Calculated properties

Q: What does r²SCAN give for AlRh4Si3 (No. 146)?
A: The calculated VBM–CBM gap is 0.00 eV.

Task: estimate the a fit to the RPA's screening (on r2SCAN's bands) result for Cu2HgSe2SiTe2 (No. 5).
Answer: screening wavenumber 1.19 Å⁻¹

Task: estimate the r²SCAN result for the (11-23) face of As2CaCuY (No. 186).
Answer: surface energy γ 1.11 J/m²

Task: estimate the the study of doping limits (r2SCAN, against HSE06's band edges) result for Cd2CuInS4 (No. 121).
Answer: n-type doping limit (E_CBM − EF) -0.05 eV, E_pin(p-type) − E_VBM 0.57 eV and lower of the two doping limits, each measured into the gap from its band edge -0.05 eV